HSE gives KRbSe2O8F2 (P1) (remark: doubtful: it includes the strain energy of another functional's geometry) a ΔE_mix vs. P-1 RbSeO4F and P-1 KSeO4F of 0.905 meV per atom.